- VNbO4 (space group I-4m2): PBEsol volumetric mass density 4.816 g/cm3, average distance from each atom to its closest neighbor 1.969 Å, a-axis lattice constant 3.857 Å, c 9.635 Å, shortest distance between vanadium and a neighbouring atom 1.970 Å
- Ag1 Au1 Sn2 (space group P-3m1, trigonal): LDA volumetric mass density 10.29 g/cm3, average distance from each atom to its closest neighbor 2.775 Å, a-axis lattice constant 4.292 Å, c 5.487 Å, average Ag-site bond length (8 nearest neighbors) 2.829 Å
- SiSn (space group P63mc): r2SCAN volumetric mass density 4.487 g/cm3, average distance from each atom to its closest neighbor 2.600 Å, a-axis lattice constant 4.237 Å, c 6.990 Å, average Sn-site bond length (4 nearest neighbors) 2.603 Å
- C1 Sn1 (space group P63mc, hexagonal), initial symmetry P63mc, configuration 2: PBE volumetric mass density 6.602 g/cm3, average distance from each atom to its closest neighbor 2.201 Å, a-axis lattice constant 3.595 Å, c 17.63 Å, shortest distance between tin and a neighbouring atom 2.200 Å
- Hf1 N2 Zr1 (space group C2/m, monoclinic): r2SCAN volumetric mass density 10.49 g/cm3, average distance from each atom to its closest neighbor 2.244 Å, a-axis lattice constant 5.581 Å, lattice constant b 9.647 Å, c 5.568 Å, cell angle beta (conventional cell) 109.4 deg
- Al1 In1 N2 (space group P4/nmm, tetragonal): PBE volumetric mass density 6.417 g/cm3, average distance from each atom to its closest neighbor 2.050 Å, a-axis lattice constant 3.154 Å, c 8.836 Å, average Al-site bond length (6 nearest neighbors) 2.160 Å
- O2 S1 Sm1 Ti1 (space group P4/mmm, tetragonal): PBE volumetric mass density 5.724 g/cm3, average distance from each atom to its closest neighbor 2.234 Å, a-axis lattice constant 3.962 Å, c 4.849 Å, average Sm-site bond length (12 nearest neighbors) 3.021 Å
- Co1 Cu1 (space group Pm-3m, cubic): PBEsol volumetric mass density 9.359 g/cm3, average distance from each atom to its closest neighbor 2.417 Å, a-axis lattice constant 2.791 Å, shortest distance between copper and a neighbouring atom 2.417 Å
- Mg1 O6 Sn5 (space group P3m1, trigonal): PBE volumetric mass density 4.787 g/cm3, average distance from each atom to its closest neighbor 2.161 Å, a-axis lattice constant 3.374 Å, c 25.12 Å, average Sn-site bond length (4 nearest neighbors) 2.495 Å
- WMo3N4 (space group P3m1), P3m1 order with 6% unlike pairs: LDA volumetric mass density 11.30 g/cm3, average distance from each atom to its closest neighbor 2.133 Å, a-axis lattice constant 2.818 Å, c 22.55 Å
- Ba1 O4 S1 (space group Cmcm, orthorhombic): r2SCAN volumetric mass density 3.825 g/cm3, average distance from each atom to its closest neighbor 1.682 Å, a-axis lattice constant 7.594 Å, lattice constant b 6.869 Å, c 7.768 Å, average Ba-site bond length (8 nearest neighbors) 2.774 Å; vs experiment: Ba1 O4 S1 (barite, Pnma): density 4.5 g/cm³ (pure)
- Au1 Ge1 Sc1 (space group P4/nmm, tetragonal): PBE volumetric mass density 7.852 g/cm3, average distance from each atom to its closest neighbor 2.786 Å